At the r²SCAN level, cleavage fracture on a (100) plane decorated with As_Si substitutional defects in Si (space group Fd-3m, #227) (As coverage 1.69 atoms nm⁻² or 1 per 4 primitive 1×1 cells, no net cell charge, cleavage through a 1.36 Å interlayer gap) (remark: not checked against measurements) shows a change in rigid work of separation per As atom relative to the pure crystal of -2.28 eV, a theoretical cohesive strength for rigid-block separation of 31.4 GPa and a change in peak cohesive stress (σ_max − σ_max,pure)/σ_max,pure of -6.8 %.